With r²SCAN+D3(BJ)-ATM, we obtain for a neutral La-site vacancy (V_{La}) (site 2 of 2) in lanthanum scandium oxide La3ScO6 (#38) (30-atom cell) a calculated widest gap in the density of states around EF of 3.017 eV and a calculated ε(lowest unoccupied) − ε(highest occupied) of 0.000 eV.
Calculations on a (10-10)-oriented surface of intermetallic MnCu4In (#186) (8.4 Å film) with PBEsol+DMFT yield a largest persistent d-electron local moment in the paramagnet of 3.838 Bohr magnetons and a max. instantaneous d moment of 3.918 Bohr magnetons.
Calculations on a neutral Sn interstitial in Ba2ZrSnO6 (P4/mmm) (30-atom cell, from the pure elements) with DFT-PBEsol yield an energy of formation of 8.4 eV.
Calculations on a neutral Ga-on-Sb antisite defect (Ga_{Sb}) in GaGe2Sb (#122) (32-atom cell) with DFT (r2SCAN) yield a N(E) within ~0.4 eV of EF of 0.169 states/eV per atom.
With HSE06+D3(BJ), we obtain for Ta2ZnBr2Cl4 (C2/m) (remark: doubtful: the average over energy may be far from the value at the Fermi level itself, and can even change the other way) a N(E) within ~0.4 eV of EF of 0.158 states/eV per atom.
Calculations on a Pb-on-Bi substitution (Pb_{Bi}) in scandium zirconium bismuth arsenide Sc2Zr2BiAs (#107) (1 in 5) with DFT (r2SCAN) yield a substitution energy E_sub of 0.4 eV.
With DFT-PBEsol, we obtain for a (110)-oriented surface of AuSbTe (#15) (4.2 Å film) an ionisation energy of 4.6 eV.
With DFT-PBEsol, we obtain for a (001)-oriented surface of vanadium monoboride (VB) (#62) (4.3 Å film) a work function Φ of 4.3 eV.
Calculations on a (010)-oriented surface of tungsten molybdenum vanadium oxide W2MoVO8 (#35) (3.4 Å film) with DFT-PBEsol (remark: doubtful) yield a specific surface energy of 1.4 J/m^2.
Calculations on AgPdAl3 (P3m1) with DFT (LDA) yield a calculated Eg of 0.0 eV.
Calculations on a (100)-oriented surface of rubidium nickel antimonide Rb2NiSb2 (#63) (14.7 Å film) with HISS+SOC yield an E_vac − E_CBM of 2.3 eV.
With hybrid DFT (HSE06), we obtain for a Pd-on-Cu substitution (Pd_{Cu}) in delafossite LaCuO2 (#166) (1 in 8) a total magnetic moment per cell of 1 Bohr magnetons and a largest local magnetic moment (spin contribution) of 0.679 Bohr magnetons.
With PET-OMat-S (machine-learned potential), we obtain for a neutral Li-site vacancy (V_{Li}) in lithium copper aluminum selenide LiCuAl2Se4 (#82) (64-atom cell, from the pure elements) an energy of formation of 2.0 eV.
With r²SCAN+SOC, we obtain for a (001)-oriented surface of intermetallic Pd6Au2Ag (#12) (7.9 Å film) a calculated Eg of 0.0 eV.
Calculations on Fe substituting for Co (next to 4 Co, 4 Ru and 4 Ta) in Ta2Ru3Co3 (P-4m2) (1 in 12) with SevenNet-0 (machine-learned potential) yield a substitution energy E_sub of 0.1 eV.
With DFT-PBEsol, we obtain for the (11-20) surface of Fe2Co2Ni (R3m) (3.7 Å film) a N(E) within ~0.2 eV of EF of 1.216 states/eV per atom, an electron spin polarization in an energy window around EF of -68.76 % and a largest local magnetic moment (spin contribution) of 2.875 Bohr magnetons.